According to CCSD(T)//ωB97X-D3(BJ), gaseous GaH2(OtBu) (name: (tert-butoxo)dihydridogallium) (remark: not checked against measurements) has a vertical ionisation energy (VIE) of 9.94 eV, an adiabatic ionization potential of 9.15 eV, an adiabatic electron affinity EA_ad of 0.23 eV and a vertical detachment energy (VDE) of the anion of 1.12 eV.
According to ωB97M-V//ωB97X-D3(BJ), gaseous HfI4 (name: hafnium tetraiodide) (remark: not checked against measurements) has a vertical ionisation energy (VIE) of 9.57 eV, an adiabatic ionization potential of 9.35 eV and an adiabatic electron affinity EA_ad of 1.74 eV.
According to B2GP-PLYP-D3(BJ)//ωB97X-D3(BJ), gaseous InH3(PH3) (name: trihydrido(phosphine)indium) (remark: not checked against measurements) has a vertical ionisation energy (VIE) of 9.70 eV, an adiabatic ionization energy (cation is a weakly bound complex of fragments) of 7.24 eV, an adiabatic EA with the anion optimized to a complex of weakly interacting fragments of 0.14 eV and a vertical detachment energy of the anion (weakly bound fragments) of 1.25 eV.
At the CCSD(T)//ωB97X-D3(BJ) level, gaseous SiMe(SH) (name: methyl(sulfanyl)silicon) (remark: not checked against measurements) shows a vertical ionisation energy (VIE) of 8.69 eV, an adiabatic ionization potential of 8.28 eV, a vertical electron affinity of 0.32 eV, an adiabatic electron affinity EA_ad of 0.56 eV and a vertical detachment energy (VDE) of the anion of 0.66 eV.
At the ωB97M-V//ωB97X-D3(BJ) level, gaseous [MgF2]2 (name: magnesium difluoride dimer) (remark: probably too low, as the hole spreads too widely) shows a vertical ionisation energy (VIE) of 13.08 eV.
According to r2SCAN-D4//ωB97X-D3(BJ), gaseous Ru(PhEt)(cod) (name: (1,5-cyclooctadiene)(ethylbenzene)ruthenium) (remark: not checked against measurements) has a vertical ionisation energy (VIE) of 6.61 eV and an adiabatic ionization potential of 6.06 eV.
At the ωB97M-V//ωB97X-D3(BJ) level, gaseous SiF3(acac) (name: (acetylacetonato)trifluorosilane) (remark: not checked against measurements) shows a vertical ionisation energy (VIE) of 10.02 eV, an adiabatic ionization potential with rearrangement of the cation of 9.39 eV, a vertical electron affinity of 0.69 eV, an adiabatic electron affinity EA_ad of 1.17 eV and a vertical detachment energy (VDE) of the anion of 1.56 eV.
According to CCSD(T)//ωB97X-D3(BJ), gaseous SO2Cl (name: chlorodioxosulfur) (remark: not checked against measurements) has a vertical ionisation energy (VIE) of 10.89 eV, an adiabatic ionization potential of 9.86 eV, a vertical electron affinity of 3.18 eV and a vertical detachment energy (VDE) of the anion of 4.62 eV.
At the CCSD(T)//ωB97X-D3(BJ) level, gaseous SiH2(NCO) (name: dihydrido(isocyanato)silicon) (remark: not checked against measurements) shows a vertical ionisation energy (VIE) of 8.55 eV, an adiabatic ionization potential of 7.56 eV, a vertical electron affinity of 1.25 eV, an adiabatic electron affinity EA_ad of 1.93 eV and a vertical detachment energy (VDE) of the anion of 2.57 eV.
According to r2SCAN-D4//ωB97X-D3(BJ), gaseous ZnCl(StBu) (name: (tert-butanethiolato)chlorozinc) (remark: not checked against measurements) has a vertical ionisation energy (VIE) of 8.78 eV, an adiabatic ionization potential of 8.66 eV, an adiabatic electron affinity EA_ad of 0.91 eV and a vertical detachment energy (VDE) of the anion of 2.04 eV.
At the r2SCAN-D4//ωB97X-D3(BJ) level, gaseous AlH2(vinyl) (name: dihydrido(vinyl)aluminium) (remark: not checked against measurements) shows a vertical ionisation energy (VIE) of 10.06 eV, an adiabatic ionization potential of 9.12 eV, an adiabatic electron affinity EA_ad of 0.53 eV and a vertical detachment energy (VDE) of the anion of 1.08 eV.
According to r2SCAN-D4//ωB97X-D3(BJ), gaseous GeMe3(tBu) (name: (tert-butyl)trimethylgermane) (remark: not checked against measurements) has a vertical ionisation energy (VIE) of 8.62 eV and an adiabatic ionization potential of 7.70 eV.
According to PBE0-D3(BJ)//ωB97X-D3(BJ), gaseous NBr2 (name: nitrogen dibromide) (remark: not checked against measurements) has a vertical ionisation energy (VIE) of 9.79 eV, an adiabatic ionization potential of 9.62 eV, a vertical electron affinity of 1.72 eV, an adiabatic EA with the anion optimized to a complex of weakly interacting fragments of 2.27 eV and a vertical detachment energy of the anion (weakly bound fragments) of 3.89 eV.
According to ωB97M-V//ωB97X-D3(BJ), gaseous WH2Cl (name: chlorodihydridotungsten) (remark: not checked against measurements) has a vertical ionisation energy (VIE) of 8.60 eV, an adiabatic ionization potential of 8.43 eV, a vertical electron affinity of 1.06 eV, an adiabatic electron affinity EA_ad of 1.52 eV and a vertical detachment energy (VDE) of the anion of 2.08 eV.
According to ωB97M-V//ωB97X-D3(BJ), gaseous TiH2Cl2 (name: dichlorodihydridotitanium) (remark: not checked against measurements) has a vertical ionisation energy (VIE) of 11.74 eV, an adiabatic ionization potential with rearrangement of the cation of 7.83 eV, a vertical electron affinity of 1.99 eV, an adiabatic electron affinity EA_ad of 2.43 eV and a vertical detachment energy (VDE) of the anion of 2.75 eV.
According to PBE0-D3(BJ)//ωB97X-D3(BJ), gaseous SiH2(py) (name: dihydrido(pyridine)silicon) (remark: not checked against measurements) has a vertical ionisation energy (VIE) of 6.88 eV, an adiabatic ionization potential of 6.32 eV, a vertical electron affinity of 0.44 eV, an adiabatic electron affinity EA_ad of 0.82 eV and a vertical detachment energy (VDE) of the anion of 1.09 eV.
At the CCSD(T)//ωB97X-D3(BJ) level, gaseous AsH2(SiMe3) (name: (trimethylsilyl)arsine) (remark: not checked against measurements) shows a vertical ionisation energy (VIE) of 9.00 eV and an adiabatic ionization potential of 8.21 eV.
According to CCSD(T)//ωB97X-D3(BJ), gaseous Si(vinyl)3 (name: trivinylsilicon) (remark: not checked against measurements) has a vertical ionisation energy (VIE) of 6.71 eV, an adiabatic ionization potential of 6.07 eV, a vertical electron affinity of 0.83 eV, an adiabatic electron affinity EA_ad of 1.35 eV and a vertical detachment energy (VDE) of the anion of 1.87 eV.
According to B2GP-PLYP-D3(BJ)//ωB97X-D3(BJ), gaseous AsS2 (name: arsenic disulfide) (remark: not checked against measurements) has a vertical ionisation energy (VIE) of 9.42 eV, an adiabatic ionization potential with rearrangement of the cation of 7.93 eV, a vertical electron affinity of 2.86 eV, an adiabatic electron affinity EA_ad of 3.24 eV and a vertical detachment energy (VDE) of the anion of 3.46 eV.
According to ωB97M-V//ωB97X-D3(BJ), gaseous HfCl2(NH2) (name: amidodichlorohafnium) (remark: not checked against measurements) has a vertical ionisation energy (VIE) of 7.30 eV, an adiabatic ionization potential of 7.09 eV, a vertical electron affinity of 0.81 eV, an adiabatic electron affinity EA_ad of 0.94 eV and a vertical detachment energy (VDE) of the anion of 1.15 eV.
According to r2SCAN-D4//ωB97X-D3(BJ), gaseous AlHMe (name: hydrido(methyl)aluminium) (remark: not checked against measurements) has a vertical ionisation energy (VIE) of 7.53 eV, a vertical electron affinity of 0.45 eV, an adiabatic electron affinity EA_ad of 0.77 eV and a vertical detachment energy (VDE) of the anion of 1.02 eV.
At the PBE0-D3(BJ)//ωB97X-D3(BJ) level, gaseous PH(NHMe)2 (name: bis(methylamino)phosphine) (remark: not checked against measurements) shows a vertical ionisation energy (VIE) of 8.40 eV and an adiabatic ionization potential of 7.49 eV.
At the B2GP-PLYP-D3(BJ)//ωB97X-D3(BJ) level, gaseous Fe(CO)(NO) (name: carbonyl(nitrosyl)iron) (remark: not checked against measurements; an electronic state is unsure) shows a vertical ionisation energy (VIE) of 7.47 eV.
According to B2GP-PLYP-D3(BJ)//ωB97X-D3(BJ), gaseous ZrCpCl (name: chloro(cyclopentadienyl)zirconium) (remark: not checked against measurements) has a vertical ionisation energy (VIE) of 6.34 eV, an adiabatic ionization potential of 6.32 eV and a vertical electron affinity of 0.63 eV.